First-principles data

- Immm Na2PtO2(001) on Fd-3m Ge(110): r2SCAN+rVV10 with HSE06 band edges VBO (Na$_{2}$PtO$_{2}$ relative to Ge) -0.826 eV, CBO (Na$_{2}$PtO$_{2}$ relative to Ge) 1.69 eV
- P-4m2 InGaSb2(100) [zincblende (110)] on F-43m ScAuSn(110): r2SCAN+rVV10 with HSE06 band edges VBO (InGaSb$_{2}$ relative to ScAuSn) -0.540 eV, CBO (InGaSb$_{2}$ relative to ScAuSn) -0.583 eV
- Pm-3m AuZn(111) on R-3m Sb2Te3(0001): r2SCAN+rVV10 (remark: this method failed a lab check: work of separation) ideal work of separation 0.860 J m-2
- Cu3Au(111) on Al-ended Nb2AlC(0001) (211 MAX structure): r2SCAN+rVV10 ideal work of separation 3.36 J m-2, work of adhesion (limited to the metal's work of cohesion) 3.26 J m-2, contact angle 0 deg, vertical distance across the interface 2.14 Å
- Ba$_{2}$ZrS$_{4}$(001)/AlInAs$_{2}$(100) [zincblende (110)] interface, coincidence cell 3: r2SCAN+rVV10 with HSE06 band edges VBO (Ba$_{2}$ZrS$_{4}$ relative to AlInAs$_{2}$) -1.54 eV, CBO (Ba$_{2}$ZrS$_{4}$ relative to AlInAs$_{2}$) -1.58 eV
- film of Hf(10-10) on HfC(100): r2SCAN+rVV10 ideal work of separation 3.45 J m-2, shortest nearest-neighbour distance across the interface 2.25 Å, V$_{CPD}$ -0.171 eV
- Al0.625Ga0.375As0.5625Sb0.4375/In0.5Ga0.5As0.875Sb0.125 on InP(001): HSE06 + spin-orbit coupling CBO (In$_{0.5}$Ga$_{0.5}$As$_{0.875}$Sb$_{0.125}$ relative to Al$_{0.625}$Ga$_{0.375}$As$_{0.5625}$Sb$_{0.4375}$) -0.992 eV, VBO (Al$_{0.625}$Ga$_{0.375}$As$_{0.5625}$Sb$_{0.4375}$ relative to In$_{0.5}$Ga$_{0.5}$As$_{0.875}$Sb$_{0.125}$) -0.0915 eV, computed energy gap of Al$_{0.625}$Ga$_{0.375}$As$_{0.5625}$Sb$_{0.4375}$ 1.54 eV, computed energy gap of In$_{0.5}$Ga$_{0.5}$As$_{0.875}$Sb$_{0.125}$ 0.458 eV
- film of InP(111)A on Sb$_{2}$Te$_{3}$(0001), coincidence cell 2: r2SCAN+rVV10 shortest nearest-neighbour distance across the interface 2.45 Å, dipole potential step across the interface 0.183 eV
- film of SnS$_{2}$(0001) on PdF$_{4}$(110): r2SCAN+rVV10 ideal work of separation 0.295 J m-2, shortest nearest-neighbour distance across the interface 2.69 Å, dipole potential step across the interface -2.15 eV
- Pbcn W2C(010) on Fm-3m Au(111): r2SCAN+rVV10 shortest nearest-neighbour distance across the interface 2.25 Å
- K₀.₅Na₀.₅Nb₀.₅Sb₀.₅O₃/CaSnO₃ heterojunction, (001) orientation, at the in-plane lattice constant of BiAl₀.₂₅Sc₀.₇₅O₃: a dielectric-dependent hybrid + spin-orbit coupling VBO (K$_{0.5}$Na$_{0.5}$Nb$_{0.5}$Sb$_{0.5}$O$_{3}$ relative to CaSnO$_{3}$) 0.318 eV, computed energy gap of K$_{0.5}$Na$_{0.5}$Nb$_{0.5}$Sb$_{0.5}$O$_{3}$ 4.77 eV, computed energy gap of CaSnO$_{3}$ 4.93 eV
- film of BaCO$_{3}$(101) on ZnO(11-20), coincidence cell 2: r2SCAN+rVV10 ideal work of separation 0.751 J m-2, shortest nearest-neighbour distance across the interface 1.98 Å, dipole potential step across the interface -1.22 eV
- film of Er(0001) on LaPt$_{2}$(111): r2SCAN+rVV10 ideal work of separation 2.99 J m-2, shortest nearest-neighbour distance across the interface 2.69 Å, V$_{CPD}$ -0.527 eV
- I4/m Nb4N5(001) on P63mc AlN(10-10): r2SCAN+rVV10 shortest nearest-neighbour distance across the interface 1.90 Å, dipole potential step across the interface -0.702 eV
- RbNdSe$_{2}$(0001)/RbTbSe$_{2}$(0001) interface, coincidence cell 3: r2SCAN+rVV10 with HSE06 band edges (remark: 4f levels left out) VBO (RbNdSe$_{2}$ relative to RbTbSe$_{2}$) -0.0745 eV, CBO (RbNdSe$_{2}$ relative to RbTbSe$_{2}$) -0.104 eV
- film of HoAs(100) on CaCN$_{2}$(01-12): r2SCAN+rVV10 shortest nearest-neighbour distance across the interface 2.37 Å, dipole potential step across the interface 1.32 eV
- I4/mcm Ta5Si3(110) on P-3m1 La2O3(0001): r2SCAN+rVV10 (remark: this method failed a lab check: work of separation) ideal work of separation 2.20 J m-2
- ZrS$_{3}$(001)/BaSnO$_{3}$(110) interface: r2SCAN+rVV10 with HSE06 band edges VBO (ZrS$_{3}$ relative to BaSnO$_{3}$) 0.908 eV, CBO (ZrS$_{3}$ relative to BaSnO$_{3}$) 0.290 eV
- film of WSi$_{2}$(101) on cubic LaAlO$_{3}$(110), coincidence cell 2: r2SCAN+rVV10 (remark: this method failed a lab check: work of separation) ideal work of separation 1.35 J m-2
- R32 Ni3S2(01-12) on Fm-3m LaH2(110): r2SCAN+rVV10 ideal work of separation 3.15 J m-2, shortest nearest-neighbour distance across the interface 1.53 Å, V$_{CPD}$ 2.69 eV
- Zr$_{2}$InN(0001)/ZnSe(110): r2SCAN+rVV10 with HSE06 band edges (remark: this method failed a lab check: a barrier's change between two metals on one substrate) n-type Schottky barrier 0.138 eV, p-type Schottky barrier 2.20 eV
- MgGeAs$_{2}$(001)/hexagonal MoTe$_{2}$(0001) interface, coincidence cell 2: r2SCAN+rVV10 with HSE06 band edges VBO (MgGeAs$_{2}$ relative to MoTe$_{2}$) 0.0349 eV, CBO (MgGeAs$_{2}$ relative to MoTe$_{2}$) 0.339 eV
- film of RbTmO$_{2}$(10-11) on CuGaSe$_{2}$(110): r2SCAN+rVV10 ideal work of separation 1.10 J m-2, shortest nearest-neighbour distance across the interface 1.84 Å, dipole potential step across the interface -3.44 eV
- film of Rh(111) on BaAgP(11-20), coincidence cell 2: r2SCAN+rVV10 (remark: this method failed a lab check: work of separation) ideal work of separation 2.66 J m-2